First-principles data

LaMg3Pd2 (P6/mmm) by DFT (r2SCAN) -> calculated density 5.52 g/cc, formation energy with respect to competing phases 50 meV per atom, crystal binding energy relative to isolated atoms 3.43 eV/atom, DOS at the Fermi level 0.50 per eV per atom